{"formula": "monoclinic HfO2", "sg": "P21/c", "case": "interstitial B, charge -2, spin 1/2, about C1 symmetry, nucleus: O with 3 Hf at 2.02 to 2.13 Å, 2.68 Å from the atom with the most spin", "xc": "HSE06", "remark": "this charge is never the stable one", "p-orbital spin population in the atom's PAW sphere [electrons]": 0.021}